OH-terminated α-cristobalite SiO2(101) bearing 4.9 single Si–OH groups per square nanometer, C atom (in C10H25HfN2O; bonded to 3 H and C; one of 5 alike) of the adsorbed product of the step O-Hf(NEtMe)3* + tBuOH → O-Hf(NEtMe)2(OtBu)* + HNEtMe (earlier: Hf(NEtMe)4 binds at O-H and loses NEtMe as HNEtMe), surface concentration Γ = 0.61 nm⁻²; r²SCAN+rVV10 (remark: the product may have lower forms); bond length C-H 1.09 Å; bond length C-C 1.52 Å; height above the adsorbate-free surface's top heavy atom 2.3 Å